According to r²SCAN, BiPtSe [P213, cubic] has a bulk modulus of 101 GPa. At the r²SCAN level, the (10-11) surface of WB4 [P63/mmc] shows a work function of 5.1 eV. According to r²SCAN+U, SrCuCdF7 [P21/c] has an energy of formation of -2.7 eV per atom. At the r²SCAN level, HfW [Pm-3m, cubic] shows a volume of 18 Å³ per atom.